Simulation summary

[RPBE ΔSCF on r2SCAN+rVV10 geometries] clean Co(0001), surface Co atom (bonded to 9 Co, and to 2 O of the adsorbate; 0.2 Å above the adsorbate-free surface's top heavy atom) beside reacted H2O2 (split into 2 × OH (on Co)), adsorbed at an areal density of 1.19/nm² (remark: other products may be lower; about the mean of a spin-split line): Co 2p3/2 CLS relative to the substrate component = -0.16 eV
[r2SCAN ΔSCF on r2SCAN+rVV10 geometries] Si-terminated bare CoSi2(111) surface (outermost trilayer Si-Co-Si), surface Co atom (bonded to 7 Si, and to Si of the adsorbate; 0.4 Å below the adsorbate-free surface's top heavy atom) beside intact adsorbed SiH2(NEt2)2, adsorbed at an areal density of 0.91/nm² (remark: its lab check passed, but had no case like this; partly dissociated, with a bond stretched by over 18%; at best metastable, as a reacted form is lower): Co 2p3/2 CLS relative to the substrate component = 0.10 eV, ΔBE_initial(Co 2p3/2) vs. substrate peak = 0.15 eV, core-hole screening contribution to the Co 2p3/2 BE shift relative to the substrate signal = -0.05 eV